First-principles data

r2SCAN+rVV10 predicts that CaLa2ScSe4 in P2/m, monoclinic has an elastic constant (C44) of 59.8 GPa, an elastic constant (C55) of 59.9 GPa, an elastic constant (C66) of 41.6 GPa, an elastic constant (C15) of -24.1 GPa, an elastic constant (C25) of 25.4 GPa and an elastic constant (C35) of -1.1 GPa.
r2SCAN meta-GGA predicts that Ba2Cu2RhO6 in R-3m, rhombohedral has a magnetisation of 0.22 T and a spin polarisation at Fermi level of -100 %.